According to DFT-PBEsol, a neutral missing indium atom (9-fold site) in Ca3Ge2In4 (P31m) (27-atom cell) has an electronic DOS in a window of about ±0.4 eV centered on the Fermi energy of 0.355 states/eV per atom.
At the DFT-r2SCAN level, Ag4AuIn (Cmmm) shows an electronic DOS in a window of about ±0.2 eV centered on the Fermi energy of 0.279 states/eV per atom.
At the DFT-r2SCAN level, a neutral missing oxygen atom (site 5 of 8) in Cd3Ga2GeO8 (Cm) (28-atom cell) shows a mean outward displacement of first-shell atoms from the defect site of -0.114 Å and a maximum host-atom displacement of 0.438 Å.
At the HISS level, a (11-20)-oriented surface of ordered Sn0.2Ge0.8Se0.8Te0.2 (R3m) (6.0 Å film) shows a valence band maximum below the vacuum level of 5.39 eV.
According to DFT-r2SCAN, the (110) surface of Hf3TaMn4 (P4/mmm) (8.7 Å film) has an electronic DOS in a window of about ±0.2 eV centered on the Fermi energy of 0.792 states/eV per atom, a spin polarization near the Fermi level of -31.21 % and a largest atomic spin magnetic moment of 3.350 Bohr magnetons.
At the DFT-r2SCAN level, Al6AsP5 (C2) shows an incompressibility of 88 GPa.
According to DFT-PBEsol, Mn substituting for Pt (site 3 of 3) in Pt5Pd2Zn (Pbam) (5% Mn) has an electronic DOS in a window of about ±0.4 eV centered on the Fermi energy of 1.033 states/eV per atom, a spin polarization near the Fermi level of 3.06 % and a largest atomic spin magnetic moment of 3.703 Bohr magnetons.
At the DFT-HSE06 level, a neutral interstitial nitrogen atom in BiC2GeHf4 (P-6m2) (32-atom cell, from the pure elements) (remark: doubtful: it includes the strain energy of another functional's geometry) shows a defect formation enthalpy ΔHf of -0.52 eV.
According to rev-vdW-DF2, the (111) surface of Co3Ni (Pm-3m) (6.0 Å film) (remark: doubtful: it includes the strain energy of another functional's geometry) has a specific surface energy of 2.47 J m-2.
According to DFT-HSE06, the (001) surface of MgNiO3 (Pnma) (4.9 Å film) has a theoretical band-gap energy of 1.61 eV.
According to DFT-r2SCAN, Al3AsInN3 (Pm) has an electronic DOS in a window of about ±0.4 eV centered on the Fermi energy of 0.042 states/eV per atom.
At the DFT-PBEsol level, a neutral Nb interstitial in Rb2NbCl6 (Fm-3m) (36-atom cell, from the pure elements) shows a defect formation enthalpy ΔHf of 2.44 eV.
At the DFT-r2SCAN level, the (100) surface of Sc4CP2 (Pbam) (12.9 Å film) shows a work function Φ of 3.68 eV.
At the TPSS level, WC-type niobium nitride shows an electronic DOS in a window of about ±0.4 eV centered on the Fermi energy of 0.147 states/eV per atom.
According to rVV10, a sheet of PdCuBr6 (C2/m) (2 layers) has a total magnetic moment per atom of 0.12 μB/atom.
At the r2SCAN+D3(BJ)-ATM+SOC level, Br6GeScTl (P312) (remark: doubtful) shows an effective mass of electrons of 3.06 m_0.